Computed values

At the r²SCAN level, V2NiRh (space group No. 139) shows a formation energy per atom of -0.31 eV/atom.

According to r2SCAN+U+rVV10, In2V3Cl8 (space group No. 12) has a formation energy per atom of -1.37 eV/atom.

According to r²SCAN, LaIrSn3 (space group No. 31) has a formation energy per atom of -0.63 eV/atom.

At the r²SCAN level, Mo2CoNi6 (space group No. 12) shows a formation energy per atom of 0.05 eV/atom.